Formula & Space group & System & Theory & Result & experiment \\
\hline
NbFe & Pm$\bar{3}$m & no spin & DFT-r2SCAN & D$_{calc}$ 8.82 g/cc; atomisation energy per atom 5.26 eV/atom; N(E$_{F}$) 2.33 per eV per atom & - \\
Ag$_{2}$Ba$_{9}$As$_{2}$S$_{7}$ & R3m & - & DFT-PBE & D$_{calc}$ 4.76 g/cc; decomposition energy ΔE$_{d}$ (compound minus competing phases) 10 meV per atom; atomisation energy per atom 4.19 eV/atom & - \\
SrReF$_{6}$ & Fm$\bar{3}$m & - & DFT-r2SCAN & D$_{calc}$ 3.87 g/cc; decomposition energy ΔE$_{d}$ (compound minus competing phases) -43 meV per atom; atomisation energy per atom 4.88 eV/atom & - \\
YbLu$_{2}$Te$_{4}$ & R$\bar{3}$m & - & r2SCAN+rVV10 & D$_{calc}$ 7.64 g/cc; decomposition energy ΔE$_{d}$ (compound minus competing phases) 53 meV per atom; atomisation energy per atom 4.64 eV/atom & - \\
Ti2FeNi2Sn2 & I-42d & - & DFT-PBE & D$_{calc}$ 7.59 g/cc; decomposition energy ΔE$_{d}$ (compound minus competing phases) 78 meV per atom; atomisation energy per atom 4.86 eV/atom; N(E$_{F}$) 0.45 per eV per atom & - \\
FePO4 & Cc & - & r2SCAN+U & D$_{calc}$ 2.51 g/cc; decomposition energy ΔE$_{d}$ (compound minus competing phases) 31 meV per atom & FePO4 (α, P3121): density = 3.05 g/cm³ (298 K, average of five determinations, crystal structure) \\
Na$_{2}$Ru$_{3}$Rh$_{3}$B$_{4}$ & P6/mmm & - & DFT-r2SCAN & D$_{calc}$ 7.52 g/cc; decomposition energy ΔE$_{d}$ (compound minus competing phases) 121 meV per atom; atomisation energy per atom 5.36 eV/atom; N(E$_{F}$) 0.36 per eV per atom & - \\
Ga2AlN3 & Cmc21 & - & DFT-r2SCAN & D$_{calc}$ 5.22 g/cc; decomposition energy ΔE$_{d}$ (compound minus competing phases) 1 meV per atom; atomisation energy per atom 4.92 eV/atom & - \\
CePt$_{3}$Cr$_{4}$O$_{12}$ & Im$\bar{3}$ & - & r2SCAN+U & D$_{calc}$ 8.95 g/cc; decomposition energy ΔE$_{d}$ (compound minus competing phases) 77 meV per atom; N(E$_{F}$) 0.25 per eV per atom & - \\
Ag$_4$PrZn & P6$_3$mc & - & DFT-r2SCAN & D$_{calc}$ 9.05 g/cc; N(E$_{F}$) 0.423 per eV per atom & - \\
Li4HgP2 & R-3m & - & DFT-r2SCAN & D$_{calc}$ 3.62 g/cc; decomposition energy ΔE$_{d}$ (compound minus competing phases) 6 meV per atom; atomisation energy per atom 2.56 eV/atom & - \\
K$_{2}$AgF$_{6}$ & C2/m & - & DFT-r2SCAN & D$_{calc}$ 3.72 g/cc; decomposition energy ΔE$_{d}$ (compound minus competing phases) -46 meV per atom; atomisation energy per atom 3.11 eV/atom & - \\
SiB$_{4}$N$_{5}$ & C2 & - & DFT-PBE & D$_{calc}$ 2.13 g/cc; decomposition energy ΔE$_{d}$ (compound minus competing phases) 63 meV per atom; atomisation energy per atom 6.72 eV/atom & - \\
Ni$_{4}$Be$_{2}$Al$_{3}$ & I4/mmm & - & DFT-PBE & D$_{calc}$ 5.60 g/cc; decomposition energy ΔE$_{d}$ (compound minus competing phases) 28 meV per atom; atomisation energy per atom 4.61 eV/atom; N(E$_{F}$) 0.40 per eV per atom & - \\
KMgAlP2 & Cmme & - & LAK & D$_{calc}$ 2.12 g/cc; decomposition energy ΔE$_{d}$ (compound minus competing phases) -13 meV per atom & - \\
Na6Mn5Te8 & C2 & - & DFT-r2SCAN & D$_{calc}$ 4.09 g/cc; decomposition energy ΔE$_{d}$ (compound minus competing phases) 31 meV per atom; atomisation energy per atom 3.00 eV/atom & - \\